Computed values

| Compound | System | Functional | Remark | Result |
|---|---|---|---|---|
| CH₃C(CH)CH* dissociation to CH₃C(C)CH* + H* on the Al₃Sc(111) surface exposing both Al and Sc | - | r²SCAN+rVV10//rev-vdW-DF2 | not checked against measurements | reaction energy for separately adsorbed reactants and products 0.49 eV |
| formation of Si(CH₃)(OC(CF₃)(CHC(CF₃)(O)))* and CH₃* from Si(CH₃)₂(OC(CF₃)(CHC(CF₃)(O)))* on the Ru(0001) slab | - | r²SCAN+rVV10//rev-vdW-DF2 | not checked against measurements | reaction energy for separately adsorbed reactants and products -0.51 eV |
| the reaction CH3O* → CH3* + O* on Al-terminated RuAl(100) | - | r²SCAN+rVV10//rev-vdW-DF2 | not checked against measurements | reaction energy for separately adsorbed reactants and products -0.54 eV |
| reaction CHCHC(O)CCHC* + O* → CCHC(O)CCHC* + OH* on the Mo(110) surface | - | r²SCAN+rVV10//rev-vdW-DF2 | not checked against measurements | reaction energy for separately adsorbed reactants and products 1.02 eV |
| formation of cyclo[CH₂CH₂CHCHCH]* and H* from cyclo[CH₂CH₂CH₂CHCH]* on the Si termination of PtSi(011) (lattice constants b < a < c) | - | RPBE//rev-vdW-DF2 | not checked against measurements | reaction energy for separately adsorbed reactants and products 0.03 eV |
| the reaction B2* → 2 B* on Al/Rh-terminated RhAl(110) | - | RPBE//rev-vdW-DF2 | not checked against measurements | reaction energy for separately adsorbed reactants and products -0.50 eV |
| amorphous ZrSiO4 | reaction Zr-O + H2O → Zr-OH + H-O of one molecule with one Zr-O bond, at one 2.02 Å bond picked for a low product, with the attacked Zr bonded to 6 O, and the leaving O to 3 Zr at angles of 92° and 159° to the bond | rev-vdW-DF2 on r²SCAN+rVV10 geometries | the same calculation in r2SCAN+rVV10 missed its lab check on reaction energies; a learned potential made the glass; other bonds change too; the search is unsure in glasses with a metal; the attacked bond doesn't fully break | E(product) − E(empty glass) − E(free molecule) -1.31 eV |
| methylated a-SiO₂ slab modeling SiOCH, bearing 2.8 Si-CH₃ groups and 1.4 OH groups per nm² | reaction Ru(PhEt)(Et-chd) → Ru(PhEt)* + Et-chd (Ru(PhEt)(Et-chd) = (1-ethyl-1,4-cyclohexadiene)(ethylbenzene)ruthenium) at a full inhibitor layer of butylphosphonic acid (bound by BuPO3H2 + OH* → PC4H10O3* + H2O; 0.7 per nm²), slab cell with a surface area of 1.45 nm² | HSE06-D3(BJ)//r²SCAN+rVV10 | not checked against measurements; one patch of a glass that a learned potential made; the slab may have a lower form | energy of the separated products relative to the separated reactants 3.17 eV |
| Al(CH₃)₂Cl₂* dissociation into Al(CH₃)Cl₂* and CH₃* on the Al/Ni-terminated NiAl(110) surface | - | RPBE//rev-vdW-DF2 | this method puts whole depositions too far uphill | reaction energy for separately adsorbed reactants and products 0.04 eV |
| BHCl(a) → BCl(a) + H(a) on the Ir(111) facet | - | RPBE//rev-vdW-DF2 | not checked against measurements | reaction energy for separately adsorbed reactants and products -1.14 eV |
| amorphous Al₂O₃ with 7.2 OH/nm² | reaction [CH3S]* + Mo(CO)6 → [CH3S]Mo(CO)5* + CO at a full inhibitor layer of methanethiol (bound by MeSH + OH* → CH3S* + H2O; 4.5 per nm²), less one molecule per cell,, slab cell with a surface area of 1.11 nm² | r²SCAN+rVV10 | not checked against measurements; one patch of a glass that a learned potential made; the slab has a lower form | energy change of reaction from isolated reactants to adsorbed products -0.27 eV; energy of the separated products relative to the separated reactants -0.11 eV |
| (0001) surface of rhenium carrying 8.6 O per nm² on the terrace | etch step *ReO2 + *O → ReO3(g) (the Re is an adatom, and takes O from the terrace), A = 1.05 nm² per surface cell | rev-vdW-DF2//r²SCAN+rVV10 | not checked against measurements; the open-shell product is less sure | reaction energy including product desorption 4.54 eV; energy to desorb the gaseous product 3.87 eV; product desorption energy, starting from its lowest-energy adsorption mode found 3.98 eV |
| the reaction CH3CH(C)NCHC* → CH3C(C)NCHC* + H* on Ni(111) | - | r²SCAN+rVV10//rev-vdW-DF2 | not checked against measurements | reaction energy for separately adsorbed reactants and products -0.54 eV |
| reaction Ti(N(CH3)2)2N* → Ti(N(CH3)2)2* + N* on N/Ti-terminated TiN(100) | - | optB88-vdW//rev-vdW-DF2 | this method puts whole depositions too far uphill | reaction energy for separately adsorbed reactants and products 3.00 eV |
| the reaction CH3C(N)NC(CH2)CH2O* → CH3C(N)NC(CH2)CH2* + O* on Cu(111) | - | optB88-vdW//rev-vdW-DF2 | not checked against measurements | reaction energy for separately adsorbed reactants and products 0.30 eV |
| amorphous HfO₂ with 6.7 OH/nm² | reaction O-H* + HfCp(NMe2)3 → O-Hf(C5H5)(NMe2)2* + HNMe2 (HfCp(NMe2)3 = (cyclopentadienyl)tris(dimethylamido)hafnium) at a full inhibitor layer of trichloro(propyl)silane (bound by Si(nPr)Cl3 + H* → SiC3H7Cl2* + HCl; 2.5 per nm²), slab cell with a surface area of 1.19 nm² | ωB97M-V//r²SCAN+rVV10 | not checked against measurements; one patch of a glass that a learned potential made | energy of the separated products relative to the separated reactants 1.12 eV |
| the reaction SiH4* → SiH3* + H* on Si-terminated C54-TiSi2(111) precovered with 4.4 CH3CH(CH3)O per nm² | 1.36 nm² cell | RPBE//rev-vdW-DF2 | not checked against measurements; the surface itself rearranges; the layer rearranges into a lower form than its reference; an adsorbed state may be short-lived; it may split as it lands; the layer has a lower arrangement that the search missed; the search may have missed a lower arrangement of the layer | reaction energy for separately adsorbed reactants and products 0.87 eV |
| reaction hfac* → CHC(CF3)O* + CF3CO* on Rh(211) | hfac: hexafluoroacetylacetonate | rev-vdW-DF2 | not checked against measurements | reaction energy for separately adsorbed reactants and products 0.04 eV |
| surface reaction Al(C₂H₅)F(a) → AlF(a) + C₂H₅(a) over Al-terminated TiAl(110) (γ phase) | - | rev-vdW-DF2 | this method puts whole depositions too far uphill | reaction energy for separately adsorbed reactants and products 0.55 eV |
| Si(111), with one H on each top Si atom | etch step (*Si)3Si• + SF4(g) → (*Si)3SiF + SF3(g) (the dangling bond taking F from SF4), 1.15 nm² cell | RPBE//r²SCAN+rVV10 | not checked against measurements; a structure isn't fully relaxed | energy of the separated products relative to the separated reactants -1.75 eV; E_des of the gaseous product -0.08 eV |
| bare (111) face of platinum | reaction [C6H7N]* + Ru(tmm)(CO)3 → [C6H7N]Ru(tmm)(CO)2* + CO (Ru(tmm)(CO)3 = tricarbonyl(trimethylenemethane)ruthenium) at a full inhibitor layer of aniline (bound by aniline → aniline*; 1.8 per nm²), slab cell with a surface area of 1.67 nm² | optB88-vdW//r²SCAN+rVV10 | not checked against measurements; the separated products may be too high | energy of the separated products relative to the separated reactants 0.34 eV |
| reaction cyclo[CH(Si)CHCHCHCH]* → (Cp)* + Si* on Si-terminated NbSi2(10-12) | - | optB88-vdW//rev-vdW-DF2 | not checked against measurements | reaction energy for separately adsorbed reactants and products 0.15 eV |
| amorphous Si₃N₄ film surface with NH₂ and NH site densities of 4.3 and 4.3 nm⁻², respectively | reaction N-H* + SiMe2Cl2 → N-SiMe2Cl* + HCl (SiMe2Cl2 = dichlorodimethylsilane), slab cell with a surface area of 1.16 nm² | ωB97M-V//r²SCAN+rVV10 | not checked against measurements; its edge-sharing tetrahedra may be unusually reactive; one patch of a glass that a learned potential made; other bonds change too; the adsorbed by-product has given its proton to another atom; the slab has a lower form | energy change of reaction from isolated reactants to adsorbed products -1.31 eV; ΔE_des (gaseous product) 1.00 eV |
| the reaction SiCl2F* → SiCl2* + F* on Si-terminated MnP-type RhSi(011) (axes b < a < c) | - | RPBE//rev-vdW-DF2 | not checked against measurements | reaction energy for separately adsorbed reactants and products -0.62 eV |